[r²SCAN] UO2(O2)·4H2O in C2/c: net spin moment = 0.00 Bohr magnetons per atom